Compound, Case, Method, Remark, Initial-state Bader charge of C (no core hole) [e], "Bader charge on C in the core-hole state, including the charge of the hole [e]", Bader electron gain ΔN of the adsorbate in response to core ionization (overestimates the transferred charge)
"hydroxylated monoclinic HfO2(-111), with 2.3 terminal OH and 2.3 bridging OH per nm²", "C atom (in C3H8HfN; bonded to 2 H, N and C) of the adsorbed product of the step O-H* + (O)2Hf(NEtMe)2* → (O)3Hf(NEtMe)* + HNEtMe (earlier: Hf(NEtMe)4 binds at O-H and loses NEtMe as HNEtMe, then the grafted group loses NEtMe as HNEtMe to another O-H), coverage 0.76 per nm²", r2SCAN on r2SCAN+rVV10 geometries, the product may have lower forms, 0.36, -0.72, 0.17